First-principles data

Experimentally, ZnSe (F-43m) at ambient pressure has a Poisson's ratio of 0.29, a longitudinal speed of sound of 4.37 km/s and a transverse speed of sound of 2.46 km/s. Experimentally, ZnSe (cubic, F-43m) at ambient pressure has a Debye temperature of 270 K (single crystal). Within PBEsol, wurtzite ZnSe in P6_3mc (at 3 GPa) is found to have a c33 of 140.2 GPa, a c44 of 22.64 GPa, a polycrystalline Poisson's ratio ν (Hill average) of 0.343, a longitudinal wave velocity of the polycrystalline aggregate of 4.536 km s⁻¹, a polycrystalline transverse sound velocity of 2.218 km s⁻¹ and a Debye temperature derived from elastic moduli of 266.7 K.